Simulation summary

PdAl [P213], Pd-Al divacancy / r2SCAN meta-GGA (remark: not checked against measurements) / binding energy (positive if they attract) (Al vacancy and Pd vacancy) 0.22 eV